Task: estimate the HSEsol result for neutral Ca on the Mg site in Ca2Mg6Y (space group No. 191) (27-atom cell).
Answer: density of states within about 0.4 eV of the Fermi energy 0.682 states/eV per atom